DFT results

| Crystal | System | Theory | Remark | Stretched Rh-O bond length in the TS geometry (bond breaking) [Å] | r(O···H) of the newly forming bond in the transition structure [Å] | Modulus of the imaginary harmonic frequency of the transition structure on a rigid slab [cm-1] | net adsorbate charge at the transition state from Bader analysis [e] | Zero-point vibrational energy correction to the forward reaction barrier [eV] |
|---|---|---|---|---|---|---|---|---|
| reaction Rh(acac)(CO)2* + H* → Rh(CO)2* + Hacac* on Rh(111) | Hacac: acetylacetone (enol), acac: acetylacetonate | rev-vdW-DF2 | the saddle is only one stage's, and another may be higher; DFT didn't follow the whole path | 3.22 | 0.98 | 46 | -0.54 | 0.10 |